Relaxed structures from a DFT study of interstitial B at the C core of the basal 30° Shockley partial in SiC (P63mc)

They can include metastable forms and reference structures, such as a clean host or a free molecule. Learned potentials proposed many of the starting structures, and made any amorphous part.

The defect in the dipole's cell (BC448Si448, charge -1), relaxed in r2SCAN:
897
Lattice="19.1785 -20.1684 -0.681 18.2296 20.1684 0.7312 0 0 12.3107" pbc="T T T"
C 19.062 -2.837 0.144
Si 20.824 -2.2 0.12
C 17.265 -17.959 0.197
Si 20.832 -17.334 0.203
C 20.904 -5.355 0.236
Si 19.112 -4.731 0.222
C 24.436 -2.8 0.177
Si 15.51 -2.221 0.166
Si 26.211 -2.137 0.191
C 15.548 -15.437 0.288
C 20.882 -15.443 0.253
Si 19.11 -14.811 0.263
C 19.138 -12.916 0.293
C 24.492 -12.918 0.313
Si 15.583 -12.289 0.327
Si 20.923 -12.29 0.292
C 15.593 -10.406 0.326
C 20.932 -10.399 0.301
Si 17.37 -9.775 0.302
Si 22.714 -9.762 0.321
C 17.367 -7.884 0.282
C 22.709 -7.861 0.313
Si 15.587 -7.264 0.299
Si 20.922 -7.245 0.28
C 15.574 -5.385 0.268
Si 13.796 -4.757 0.311
Si 24.477 -4.697 0.272
C 13.77 -2.879 0.256
C 13.804 -12.906 0.368
C 10.258 -10.389 0.438
C 26.285 -10.399 0.378
Si 12.037 -9.77 0.383
Si 28.07 -9.769 0.443
C 12.035 -7.888 0.367
Si 10.259 -7.265 0.436
Si 26.287 -7.212 0.387
C 26.284 -5.3 0.354
C 28.068 -7.856 0.472
C 10.263 -5.389 0.46
Si 8.499 -4.751 0.541
Si 29.897 -4.701 0.541
Si 10.281 -2.224 0.548
C 31.674 -5.353 0.596
C 8.516 -2.864 0.616
C 29.941 -2.803 0.602
C 3.23 -2.839 0.689
Si 5.017 -2.212 0.685
Si 31.754 -2.194 0.692
C 5.101 -0.319 0.784
C 10.345 -0.344 0.768
C 31.878 -0.299 0.84
Si 3.34 0.313 0.797
Si 8.643 0.296 0.782
Si 35.418 0.319 0.847
Si 30.141 0.343 0.911
C 3.422 2.204 0.884
Si 7.023 2.815 0.942
C 8.796 2.174 0.99
C 30.199 2.241 1.026
Si 33.736 2.843 0.965
C 7.069 4.708 0.995
Si 5.29 5.348 0.966
Si 7.105 7.865 1.035
Si 28.478 2.972 1.141
Si 10.685 5.303 1.099
Si 32.014 5.373 1.072
C 10.684 7.217 1.111
Si 12.518 2.816 1.227
C 12.494 4.704 1.194
C 28.488 4.827 1.164
Si 26.708 5.422 1.239
C 26.707 7.299 1.234
Si 12.469 7.848 1.186
Si 28.487 7.907 1.177
C 12.464 9.751 1.204
Si 24.928 10.406 1.238
C 24.932 12.288 1.243
Si 12.473 12.92 1.244
C 24.999 2.253 1.31
C 17.862 4.723 1.336
C 23.181 4.753 1.315
Si 16.07 5.342 1.299
Si 21.402 5.372 1.33
C 16.049 7.241 1.264
C 21.383 7.265 1.302
Si 17.825 7.872 1.291
Si 23.153 7.899 1.283
C 17.817 9.762 1.287
C 23.15 9.779 1.272
Si 14.248 10.385 1.252
Si 19.596 10.398 1.293
C 14.254 12.288 1.279
C 19.604 12.292 1.309
Si 17.828 12.913 1.313
Si 23.163 12.916 1.287
C 17.854 14.803 1.349
C 23.182 14.8 1.326
Si 16.082 15.436 1.344
C 12.881 -0.368 1.376
Si 25.075 0.353 1.43
C 14.346 2.201 1.361
C 19.707 2.214 1.41
Si 17.914 2.832 1.4
Si 23.223 2.865 1.362
Si 21.418 15.436 1.356
C 16.132 17.332 1.407
Si 17.923 17.963 1.43
C 18.062 -0.324 1.548
C 23.346 -0.298 1.515
Si 14.536 0.305 1.499
Si 19.808 0.318 1.517
C 17.997 19.858 1.51
C 19.926 -17.96 1.728
Si 18.163 -17.331 1.744
C 16.404 -2.853 1.717
C 21.737 -2.824 1.683
Si 18.156 -2.212 1.67
Si 23.505 -2.182 1.68
C 18.21 -15.441 1.797
Si 16.443 -14.807 1.826
Si 21.785 -14.813 1.802
C 21.813 -12.914 1.83
Si 18.25 -12.292 1.836
C 18.261 -10.405 1.84
Si 20.039 -9.77 1.837
C 14.702 -7.89 1.849
C 20.035 -7.874 1.821
Si 18.251 -7.256 1.813
C 18.233 -5.37 1.774
C 23.586 -5.335 1.813
Si 16.449 -4.743 1.787
Si 21.787 -4.719 1.768
C 27.209 -2.722 1.811
Si 12.885 -2.218 1.787
C 16.469 -12.915 1.857
Si 12.922 -12.275 1.917
Si 23.601 -12.291 1.851
C 12.928 -10.399 1.912
C 23.608 -10.394 1.867
Si 14.705 -9.775 1.87
Si 25.393 -9.759 1.909
C 25.389 -7.847 1.915
Si 12.924 -7.271 1.892
Si 23.6 -7.231 1.857
C 12.918 -5.394 1.877
Si 27.193 -4.655 1.899
Si 9.366 -9.768 1.984
C 9.366 -7.892 1.978
Si 7.594 -7.264 2.042
Si 28.967 -7.226 2.029
C 28.977 -5.319 2.048
Si 11.146 -4.768 1.992
C 7.606 -5.387 2.078
Si 5.845 -4.74 2.136
C 11.135 -2.878 2.057
Si 29.053 -2.161 2.142
Si 32.583 -4.725 2.16
C 5.878 -2.849 2.209
C 32.632 -2.828 2.23
Si 2.353 -2.206 2.237
Si 7.662 -2.232 2.188
Si 11.439 0.294 2.243
Si 34.431 -2.203 2.272
C 2.422 -0.312 2.313
C 7.774 -0.343 2.337
Si 0.667 0.318 2.328
Si 6.003 0.3 2.349
Si 27.635 0.55 2.345
C 34.516 -0.308 2.373
Si 32.76 0.327 2.406
Si 4.333 2.827 2.443
C 29.273 -0.294 2.455
C 6.107 2.191 2.461
C 32.841 2.217 2.499
C 4.383 4.72 2.492
Si 9.73 2.768 2.577
Si 31.089 2.86 2.567
C 9.765 4.673 2.612
C 31.122 4.749 2.616
Si 7.982 5.325 2.556
C 7.997 7.233 2.581
Si 9.788 7.847 2.644
C 11.537 2.166 2.675
C 27.619 2.369 2.703
Si 29.368 5.419 2.695
C 13.368 7.218 2.739
C 29.375 7.295 2.707
C 9.785 9.755 2.672
Si 11.568 10.389 2.735
Si 25.851 2.918 2.82
C 15.181 4.702 2.837
C 25.826 4.792 2.795
Si 13.379 5.308 2.76
Si 24.052 5.398 2.839
C 18.72 7.252 2.836
C 24.042 7.283 2.819
Si 15.148 7.856 2.792
Si 20.492 7.883 2.839
Si 25.817 7.907 2.78
C 15.141 9.752 2.796
C 20.486 9.77 2.83
C 25.816 9.781 2.768
Si 16.923 10.389 2.824
Si 22.262 10.405 2.815
C 11.57 12.298 2.767
C 16.931 12.287 2.844
C 22.27 12.294 2.825
Si 15.153 12.911 2.83
Si 20.497 12.916 2.85
C 17.03 2.2 2.946
C 22.357 2.229 2.919
Si 15.22 2.807 2.905
Si 20.575 2.845 2.936
C 20.526 4.735 2.879
Si 18.741 5.356 2.869
C 15.179 14.805 2.865
C 20.52 14.803 2.886
Si 18.752 15.436 2.899
C 26.056 -0.248 2.984
Si 22.448 0.334 3.034
C 18.797 17.33 2.959
C 15.399 -0.346 3.09
C 20.705 -0.314 3.075
Si 17.144 0.303 3.067
C 19.06 -2.839 3.224
Si 15.503 -2.229 3.247
Si 20.82 -2.201 3.2
C 17.264 -17.958 3.274
Si 20.827 -17.332 3.281
C 20.88 -15.441 3.331
Si 19.108 -14.81 3.341
C 15.575 -5.384 3.345
C 20.903 -5.356 3.314
Si 19.111 -4.733 3.3
Si 24.483 -4.69 3.349
C 13.759 -2.868 3.348
C 24.453 -2.788 3.253
Si 26.238 -2.118 3.275
C 15.548 -15.436 3.365
C 13.804 -12.906 3.445
C 19.137 -12.915 3.37
C 24.494 -12.921 3.392
Si 15.584 -12.291 3.404
Si 20.922 -12.29 3.37
C 15.594 -10.41 3.402
C 20.932 -10.399 3.379
Si 17.371 -9.776 3.38
Si 22.714 -9.763 3.399
C 12.037 -7.899 3.442
C 17.368 -7.885 3.359
C 22.708 -7.863 3.391
Si 15.588 -7.267 3.377
Si 20.921 -7.246 3.358
C 26.286 -5.3 3.43
Si 13.796 -4.763 3.391
C 10.256 -10.39 3.514
C 26.286 -10.401 3.458
Si 12.038 -9.777 3.459
Si 28.07 -9.77 3.521
C 28.068 -7.856 3.549
Si 10.255 -7.291 3.507
Si 26.287 -7.212 3.464
C 10.255 -5.426 3.529
Si 8.486 -4.784 3.622
Si 29.896 -4.702 3.624
C 31.674 -5.353 3.674
C 8.485 -2.903 3.706
C 29.937 -2.805 3.692
Si 10.261 -2.352 3.695
C 3.218 -2.843 3.763
Si 4.998 -2.214 3.761
Si 31.749 -2.189 3.776
C 5.057 -0.32 3.848
C 31.858 -0.295 3.936
Si 3.313 0.315 3.865
Si 35.419 0.319 3.922
B 11.439 -0.347 3.998
Si 8.565 0.257 3.986
Si 30.101 0.351 4.006
C 3.414 2.207 3.962
Si 7.025 2.804 4.034
Si 33.736 2.844 4.041
Si 5.291 5.345 4.047
C 8.812 2.141 4.087
C 30.203 2.239 4.11
C 7.073 4.699 4.077
Si 32.015 5.373 4.149
Si 7.106 7.863 4.116
Si 28.473 2.928 4.227
C 28.484 4.803 4.245
Si 10.684 5.283 4.18
C 10.685 7.205 4.19
Si 12.48 2.694 4.317
C 12.473 4.63 4.27
Si 26.71 5.416 4.317
C 16.049 7.236 4.34
C 26.708 7.295 4.312
Si 12.467 7.843 4.262
Si 28.485 7.907 4.255
C 12.462 9.748 4.281
C 23.15 9.778 4.348
Si 14.246 10.383 4.33
Si 24.927 10.404 4.314
C 24.932 12.286 4.317
Si 12.473 12.919 4.321
C 14.314 2.145 4.434
C 24.999 2.262 4.384
Si 23.223 2.866 4.437
C 17.86 4.719 4.412
C 23.181 4.754 4.391
Si 16.067 5.336 4.373
Si 21.402 5.372 4.407
C 21.383 7.264 4.379
Si 17.824 7.87 4.368
Si 23.152 7.898 4.36
C 17.816 9.761 4.364
Si 19.596 10.397 4.37
C 14.253 12.286 4.357
C 19.604 12.291 4.386
Si 17.828 12.912 4.39
Si 23.161 12.913 4.362
C 17.854 14.802 4.426
C 23.177 14.795 4.4
Si 16.083 15.435 4.421
Si 21.413 15.434 4.432
Si 25.114 0.37 4.491
C 19.702 2.212 4.487
Si 17.908 2.827 4.476
C 16.132 17.331 4.483
Si 17.922 17.963 4.506
C 10.118 -0.524 4.63
C 18.051 -0.329 4.624
C 23.367 -0.29 4.575
Si 14.441 0.245 4.59
Si 19.799 0.316 4.593
C 17.997 19.858 4.585
Si 18.153 -2.216 4.748
C 19.922 -17.959 4.806
Si 18.16 -17.33 4.822
Si 21.789 -4.718 4.844
C 16.401 -2.855 4.797
C 21.741 -2.822 4.758
Si 23.509 -2.175 4.752
C 12.747 -0.483 4.827
C 18.209 -15.441 4.875
Si 16.442 -14.807 4.905
Si 21.782 -14.81 4.88
C 16.468 -12.916 4.935
C 21.812 -12.912 4.908
Si 18.249 -12.292 4.914
Si 23.602 -12.294 4.929
C 18.26 -10.406 4.918
C 23.609 -10.396 4.945
Si 14.709 -9.783 4.948
Si 20.039 -9.77 4.915
C 14.712 -7.903 4.927
C 20.035 -7.875 4.899
Si 18.252 -7.258 4.892
Si 23.6 -7.231 4.933
C 18.233 -5.371 4.852
C 23.587 -5.336 4.888
Si 16.448 -4.747 4.867
C 27.201 -2.732 4.892
Si 12.879 -2.342 4.936
Si 12.923 -12.277 4.995
C 12.929 -10.402 4.99
Si 25.393 -9.759 4.988
C 25.39 -7.847 4.993
Si 12.935 -7.296 4.969
C 12.937 -5.432 4.957
Si 27.191 -4.659 4.977
Si 9.365 -9.773 5.064
C 9.365 -7.899 5.059
Si 7.591 -7.276 5.122
Si 28.966 -7.228 5.107
C 28.975 -5.323 5.127
Si 11.154 -4.864 5.067
C 11.162 -3.045 5.122
C 7.594 -5.404 5.158
Si 5.832 -4.751 5.214
Si 32.585 -4.726 5.237
Si 29.024 -2.149 5.221
C 5.843 -2.866 5.284
C 32.637 -2.83 5.305
Si 2.348 -2.207 5.316
Si 7.605 -2.243 5.273
Si 34.434 -2.203 5.349
C 7.579 -0.352 5.422
C 2.413 -0.312 5.393
C 34.525 -0.308 5.448
Si 0.661 0.318 5.407
Si 5.902 0.306 5.429
C 29.162 -0.264 5.516
Si 32.773 0.329 5.475
C 6.086 2.194 5.541
Si 4.322 2.834 5.522
C 32.845 2.219 5.576
Si 31.094 2.862 5.641
C 4.378 4.724 5.571
Si 7.996 5.306 5.636
Si 9.782 2.715 5.69
C 9.786 4.641 5.695
C 31.123 4.75 5.693
C 8.004 7.221 5.658
Si 9.79 7.844 5.72
C 9.785 9.753 5.748
C 27.591 2.373 5.776
Si 13.376 5.294 5.825
Si 29.369 5.421 5.765
C 13.367 7.209 5.807
C 29.375 7.296 5.782
C 25.814 9.779 5.845
Si 11.568 10.387 5.812
C 11.57 12.297 5.844
C 11.616 2.103 5.9
Si 25.837 2.929 5.895
C 15.178 4.691 5.904
C 25.82 4.798 5.874
Si 18.742 5.355 5.944
Si 24.049 5.401 5.916
C 18.72 7.251 5.912
C 24.04 7.284 5.897
Si 15.146 7.852 5.865
Si 20.492 7.883 5.916
Si 25.815 7.905 5.857
C 15.14 9.75 5.873
C 20.486 9.769 5.907
Si 16.923 10.388 5.901
Si 22.263 10.404 5.893
C 16.932 12.286 5.922
C 22.27 12.292 5.903
Si 15.153 12.91 5.907
Si 20.497 12.915 5.927
C 15.18 14.803 5.943
C 25.951 -0.285 6.04
C 17.024 2.194 6.019
C 22.36 2.229 5.995
Si 15.213 2.793 5.974
Si 20.576 2.844 6.011
C 20.527 4.734 5.955
C 20.518 14.801 5.964
Si 18.751 15.435 5.977
C 18.793 17.329 6.037
C 20.712 -0.314 6.146
Si 17.132 0.298 6.137
Si 22.459 0.334 6.101
Si 27.591 0.554 6.139
C 10.174 -0.569 6.204
C 15.383 -0.351 6.17
C 19.062 -2.839 6.3
C 24.437 -2.801 6.332
Si 15.502 -2.236 6.331
Si 20.823 -2.202 6.275
Si 26.211 -2.137 6.346
Si 11.836 0.212 6.286
C 17.263 -17.958 6.353
Si 20.824 -17.33 6.359
C 15.548 -15.437 6.444
C 20.878 -15.44 6.409
Si 19.107 -14.809 6.419
C 19.137 -12.914 6.448
Si 20.922 -12.29 6.448
C 17.37 -7.889 6.438
Si 20.922 -7.246 6.435
C 15.58 -5.396 6.426
C 20.904 -5.357 6.391
Si 19.112 -4.733 6.378
Si 24.477 -4.697 6.427
C 13.803 -12.907 6.524
C 24.497 -12.925 6.469
Si 15.583 -12.292 6.483
C 15.594 -10.411 6.483
C 20.932 -10.399 6.457
C 26.286 -10.403 6.534
Si 12.038 -9.78 6.539
Si 17.372 -9.778 6.458
Si 22.714 -9.763 6.477
C 12.037 -7.904 6.522
C 22.709 -7.862 6.469
Si 15.592 -7.274 6.456
Si 26.287 -7.212 6.542
C 26.284 -5.3 6.509
Si 13.799 -4.79 6.484
C 13.777 -2.917 6.454
C 10.256 -10.393 6.594
Si 28.07 -9.77 6.598
C 28.068 -7.856 6.626
Si 10.253 -7.3 6.596
C 10.248 -5.442 6.617
Si 10.248 -2.375 6.632
Si 8.478 -4.795 6.697
Si 29.897 -4.701 6.696
C 31.674 -5.353 6.751
C 8.474 -2.926 6.762
C 3.211 -2.846 6.844
C 29.941 -2.803 6.758
Si 4.987 -2.217 6.844
Si 31.754 -2.194 6.847
C 5.022 -0.323 6.944
Si 8.618 0.219 6.926
C 31.879 -0.299 6.996
Si 3.296 0.316 6.956
Si 35.417 0.319 7.003
C 3.408 2.208 7.041
Si 30.142 0.343 7.066
Si 7.037 2.785 7.109
Si 33.735 2.844 7.12
Si 5.297 5.339 7.123
C 8.826 2.109 7.164
C 30.2 2.241 7.181
C 7.081 4.687 7.154
Si 32.014 5.373 7.228
Si 7.109 7.859 7.192
Si 28.478 2.971 7.296
C 28.488 4.827 7.319
Si 10.691 5.289 7.26
C 10.686 7.209 7.266
Si 12.469 7.842 7.336
Si 28.485 7.905 7.334
Si 12.524 2.779 7.438
C 12.493 4.678 7.365
Si 16.067 5.335 7.445
Si 26.707 5.421 7.395
C 16.048 7.236 7.414
C 26.706 7.297 7.39
Si 17.823 7.869 7.443
Si 23.152 7.898 7.438
C 12.464 9.747 7.356
C 17.817 9.76 7.442
C 23.149 9.777 7.427
Si 14.247 10.383 7.406
Si 19.596 10.397 7.448
Si 24.927 10.402 7.394
C 14.253 12.286 7.434
C 24.931 12.282 7.4
Si 12.473 12.919 7.398
Si 23.161 12.911 7.443
C 14.346 2.177 7.528
C 24.999 2.253 7.465
Si 17.91 2.827 7.548
Si 23.223 2.865 7.516
C 17.861 4.719 7.486
C 23.181 4.753 7.469
Si 21.402 5.371 7.484
C 21.383 7.264 7.457
C 19.604 12.291 7.464
Si 17.828 12.912 7.468
C 17.854 14.802 7.504
C 23.175 14.791 7.482
Si 16.083 15.435 7.499
Si 21.411 15.432 7.512
Si 25.076 0.353 7.584
C 19.704 2.212 7.561
C 16.131 17.331 7.563
Si 17.922 17.962 7.587
C 18.056 -0.327 7.693
C 23.347 -0.298 7.668
Si 14.484 0.279 7.698
Si 19.804 0.317 7.665
C 17.996 19.858 7.668
C 21.738 -2.825 7.837
Si 18.157 -2.215 7.824
Si 23.506 -2.182 7.834
C 12.758 -0.377 7.806
C 19.922 -17.959 7.885
Si 18.161 -17.33 7.901
C 18.235 -5.371 7.93
Si 16.45 -4.747 7.945
Si 21.788 -4.72 7.923
C 16.407 -2.856 7.875
C 18.209 -15.441 7.953
Si 16.442 -14.807 7.983
Si 21.785 -14.813 7.957
C 16.468 -12.916 8.014
C 21.814 -12.914 7.985
Si 18.249 -12.292 7.993
Si 23.603 -12.294 8.005
C 18.261 -10.406 7.997
C 23.609 -10.396 8.021
Si 14.706 -9.779 8.026
Si 20.039 -9.77 7.993
C 14.704 -7.896 8.005
C 20.035 -7.875 7.977
Si 12.923 -7.285 8.05
Si 18.252 -7.258 7.97
Si 23.6 -7.231 8.012
C 12.916 -5.418 8.037
C 23.587 -5.335 7.969
C 27.209 -2.722 7.966
Si 12.854 -2.26 7.969
Si 12.922 -12.277 8.075
C 12.928 -10.402 8.07
Si 9.365 -9.772 8.147
Si 25.393 -9.76 8.064
C 9.364 -7.898 8.146
C 25.39 -7.848 8.07
Si 11.141 -4.795 8.133
Si 27.194 -4.655 8.054
Si 7.592 -7.273 8.205
Si 28.967 -7.226 8.183
C 7.597 -5.403 8.242
C 28.978 -5.319 8.203
C 11.126 -2.929 8.157
Si 5.838 -4.748 8.291
Si 32.583 -4.725 8.315
Si 7.639 -2.244 8.336
Si 29.053 -2.161 8.298
C 5.859 -2.861 8.357
C 32.632 -2.827 8.386
Si 2.349 -2.208 8.398
Si 34.432 -2.203 8.429
C 7.683 -0.361 8.438
C 2.412 -0.313 8.483
C 34.517 -0.308 8.53
Si 0.662 0.318 8.492
Si 5.963 0.293 8.476
Si 27.636 0.55 8.5
C 29.273 -0.294 8.61
Si 32.76 0.327 8.562
C 6.098 2.185 8.614
Si 4.331 2.827 8.596
C 4.383 4.72 8.647
C 32.841 2.217 8.655
Si 31.09 2.86 8.723
Si 7.999 5.307 8.712
C 8.004 7.223 8.736
Si 9.788 2.717 8.761
C 9.789 4.648 8.768
C 31.122 4.749 8.772
Si 9.79 7.847 8.797
C 9.786 9.755 8.825
C 27.619 2.369 8.859
Si 13.39 5.324 8.911
Si 29.367 5.418 8.851
C 13.373 7.229 8.889
C 29.374 7.294 8.864
Si 15.151 7.859 8.943
Si 25.816 7.906 8.936
C 25.815 9.779 8.925
Si 11.569 10.388 8.888
C 11.57 12.298 8.921
C 11.63 2.155 8.969
Si 25.851 2.918 8.975
C 15.188 4.708 8.987
C 20.526 4.734 9.032
C 25.826 4.791 8.951
Si 18.741 5.356 9.021
Si 24.052 5.398 8.994
C 18.719 7.252 8.989
C 24.041 7.282 8.975
Si 20.491 7.883 8.993
C 15.144 9.755 8.95
C 20.486 9.769 8.985
Si 16.925 10.39 8.979
Si 22.263 10.404 8.972
C 16.932 12.288 9
C 22.27 12.292 8.984
Si 15.153 12.911 8.984
Si 20.498 12.915 9.006
C 15.179 14.805 9.021
C 20.519 14.801 9.045
C 26.055 -0.248 9.139
C 17.042 2.201 9.099
C 22.358 2.23 9.072
Si 15.238 2.814 9.059
Si 20.576 2.845 9.087
Si 18.752 15.435 9.056
C 18.795 17.329 9.117
C 15.422 -0.342 9.246
C 20.708 -0.313 9.223
Si 17.159 0.304 9.214
Si 22.45 0.335 9.185
Si 11.801 0.255 9.27
C 17.264 -17.958 9.431
Si 20.83 -17.334 9.436
C 19.063 -2.839 9.377
C 24.453 -2.788 9.408
Si 15.502 -2.23 9.401
Si 20.822 -2.201 9.353
Si 26.238 -2.118 9.43
C 15.548 -15.436 9.521
C 20.881 -15.442 9.486
Si 19.109 -14.811 9.496
C 19.138 -12.916 9.526
C 24.495 -12.922 9.546
Si 20.922 -12.291 9.525
C 20.932 -10.4 9.535
Si 17.37 -9.776 9.536
C 17.367 -7.885 9.516
C 22.709 -7.863 9.546
Si 15.586 -7.266 9.533
Si 20.922 -7.246 9.514
C 15.573 -5.386 9.502
C 20.903 -5.356 9.47
Si 13.791 -4.764 9.548
Si 19.112 -4.733 9.455
Si 24.483 -4.69 9.504
C 13.76 -2.884 9.495
C 13.804 -12.906 9.602
Si 15.583 -12.29 9.561
C 15.593 -10.407 9.561
C 26.287 -10.401 9.612
Si 12.036 -9.774 9.618
Si 22.714 -9.763 9.554
C 12.034 -7.895 9.602
Si 26.287 -7.212 9.619
C 26.286 -5.299 9.585
C 10.238 -0.46 9.636
C 10.256 -10.39 9.674
Si 28.07 -9.769 9.675
C 28.068 -7.855 9.703
Si 10.258 -7.272 9.671
C 10.259 -5.4 9.692
Si 10.248 -2.245 9.712
C 31.673 -5.353 9.829
Si 8.49 -4.766 9.773
Si 29.895 -4.702 9.779
C 8.491 -2.898 9.842
C 29.937 -2.805 9.848
C 3.224 -2.842 9.922
Si 5.009 -2.215 9.919
Si 31.749 -2.189 9.932
C 5.079 -0.322 10.013
Si 3.329 0.313 10.03
Si 8.667 0.255 9.979
C 31.858 -0.295 10.092
Si 35.42 0.319 10.081
C 3.417 2.204 10.117
Si 30.101 0.351 10.161
C 8.815 2.146 10.232
Si 7.038 2.798 10.179
Si 33.736 2.844 10.198
C 7.076 4.697 10.229
Si 5.295 5.343 10.199
C 30.202 2.239 10.266
Si 10.694 5.297 10.333
Si 32.015 5.373 10.305
C 10.687 7.215 10.343
Si 7.108 7.861 10.268
Si 28.472 2.928 10.383
C 12.502 4.698 10.44
C 28.484 4.803 10.401
Si 12.471 7.852 10.415
Si 28.485 7.908 10.412
C 12.464 9.753 10.435
C 24.998 2.262 10.539
Si 12.537 2.802 10.493
C 23.18 4.754 10.547
Si 16.074 5.345 10.527
Si 26.71 5.416 10.473
C 16.051 7.244 10.494
C 21.382 7.264 10.534
C 26.707 7.295 10.468
Si 17.826 7.872 10.522
Si 23.152 7.898 10.515
C 17.818 9.763 10.52
C 23.15 9.778 10.505
Si 14.248 10.386 10.484
Si 19.597 10.398 10.526
Si 24.927 10.405 10.473
C 14.254 12.288 10.512
C 19.605 12.291 10.542
C 24.932 12.286 10.481
Si 12.473 12.919 10.476
Si 17.829 12.913 10.546
Si 23.162 12.914 10.522
Si 25.114 0.37 10.646
C 14.36 2.191 10.602
C 19.71 2.214 10.641
Si 17.919 2.833 10.63
Si 23.223 2.866 10.592
C 17.864 4.723 10.566
Si 21.401 5.372 10.562
C 17.854 14.803 10.583
C 23.18 14.796 10.561
Si 16.083 15.436 10.577
Si 21.416 15.434 10.59
C 16.133 17.331 10.641
C 23.366 -0.289 10.73
Si 19.812 0.318 10.744
Si 17.923 17.962 10.665
C 17.998 19.858 10.747
C 12.817 -0.375 10.754
C 18.072 -0.324 10.771
Si 14.525 0.291 10.761
C 16.406 -2.852 10.947
C 21.741 -2.821 10.913
Si 18.158 -2.213 10.9
Si 23.509 -2.174 10.907
C 19.927 -17.961 10.963
Si 18.163 -17.332 10.978
C 18.211 -15.442 11.03
Si 21.785 -14.813 11.034
Si 18.251 -7.256 11.047
C 18.233 -5.369 11.007
C 23.587 -5.335 11.043
Si 16.448 -4.743 11.021
Si 21.789 -4.717 11
C 27.2 -2.732 11.048
Si 12.87 -2.242 11.026
Si 16.443 -14.808 11.061
C 16.468 -12.915 11.091
C 21.813 -12.914 11.062
Si 18.25 -12.292 11.07
Si 23.602 -12.292 11.083
C 12.928 -10.398 11.147
C 18.26 -10.405 11.074
C 23.609 -10.394 11.099
Si 14.704 -9.774 11.104
Si 20.039 -9.77 11.07
Si 25.393 -9.758 11.141
C 14.701 -7.889 11.083
C 20.034 -7.875 11.055
C 25.39 -7.846 11.148
Si 12.921 -7.268 11.125
Si 23.6 -7.23 11.088
C 12.913 -5.394 11.111
Si 27.191 -4.659 11.133
Si 12.923 -12.274 11.151
Si 9.367 -9.764 11.222
C 9.368 -7.884 11.22
Si 11.141 -4.751 11.218
Si 7.595 -7.261 11.282
Si 28.966 -7.227 11.262
C 7.607 -5.386 11.32
C 28.975 -5.323 11.282
C 11.124 -2.872 11.257
Si 5.846 -4.74 11.37
Si 32.584 -4.726 11.392
C 5.877 -2.851 11.44
Si 7.66 -2.224 11.409
Si 29.023 -2.149 11.377
C 32.637 -2.83 11.461
Si 2.358 -2.207 11.474
Si 34.434 -2.203 11.505
C 7.741 -0.337 11.528
C 2.432 -0.312 11.556
C 34.524 -0.308 11.604
Si 0.672 0.317 11.567
Si 6 0.3 11.562
Si 32.772 0.329 11.631
C 29.162 -0.264 11.671
C 6.102 2.193 11.688
C 32.845 2.219 11.732
Si 4.333 2.827 11.672
C 4.382 4.721 11.723
Si 9.775 2.737 11.814
Si 31.093 2.862 11.797
C 9.786 4.659 11.843
C 31.123 4.75 11.849
Si 7.994 5.315 11.787
C 8.003 7.228 11.813
C 27.59 2.373 11.932
Si 29.369 5.421 11.92
C 29.376 7.296 11.938
Si 9.789 7.851 11.874
C 9.786 9.757 11.903
C 11.626 2.159 11.995
C 25.82 4.798 12.03
Si 13.393 5.337 11.986
C 13.374 7.237 11.968
Si 15.153 7.863 12.023
Si 25.817 7.908 12.013
C 15.144 9.757 12.029
C 25.817 9.782 12.002
Si 11.569 10.39 11.967
Si 22.263 10.405 12.05
C 11.57 12.298 12
Si 15.241 2.824 12.136
Si 25.836 2.929 12.05
C 15.189 4.716 12.065
C 20.527 4.735 12.112
Si 18.742 5.357 12.102
Si 24.049 5.402 12.072
C 18.719 7.253 12.069
C 24.041 7.286 12.052
Si 20.492 7.883 12.072
C 20.486 9.77 12.063
Si 16.925 10.391 12.057
C 16.933 12.289 12.078
C 22.27 12.294 12.061
Si 15.154 12.911 12.062
Si 20.498 12.917 12.084
C 15.18 14.804 12.098
C 20.521 14.804 12.122
Si 18.753 15.436 12.133
C 25.949 -0.285 12.195
Si 11.849 0.261 12.154
C 17.046 2.206 12.178
C 22.362 2.23 12.152
Si 20.578 2.845 12.168
C 18.8 17.331 12.194
C 15.454 -0.333 12.315
C 20.714 -0.312 12.304
Si 17.176 0.309 12.289
Si 22.461 0.335 12.257
Si 27.59 0.554 12.294
